Calculated properties

Q: What does r2SCAN+rVV10 give for the La-Y compound LaY (R3m)?
A: The near-Fermi-level density of states (DOS, window half-width ≈ 0.2 eV) is 1.440 states/eV per atom.